{"compound": "bismuth monosulfide", "space_group": "C2/m", "method": "rVV10", "average of the 3 shortest interatomic distances from the Bi site [Å]": 2.844}